First-principles data

At the HSE06 level, the Ti(Hf)–Si(Hf) pair in HfO2 (space group Pca2_1) shows a binding energy (positive if they attract) (Si_Hf(+1) + Ti_Hf(0) → Si_Hf–Ti_Hf(+1)) of 0.36 eV, a binding energy (positive if they attract) (Si_Hf(0) + Ti_Hf(0) → Si_Hf–Ti_Hf(0)) of 0.47 eV, a binding energy (positive if they attract) (Si_Hf(0) + Ti_Hf(-1) → Si_Hf–Ti_Hf(-1)) of 0.30 eV, a binding energy (positive if they attract) (Si_Hf(-1) + Ti_Hf(-1) → Si_Hf–Ti_Hf(-2)) of 0.12 eV and a binding energy (positive if they attract) (Si_Hf(-2) + Ti_Hf(-1) → Si_Hf–Ti_Hf(-3)) of -0.03 eV.